Calculated properties

amorphous-phase Al$_{5}$Mo, from a melt-quench simulation by DFT-PBEsol (remark: a learned potential made the glass) -> closest Mo···Mo contact 2.59 angstrom, minimum Mo–Al interatomic distance 2.45 angstrom, closest Al···Al contact 2.50 angstrom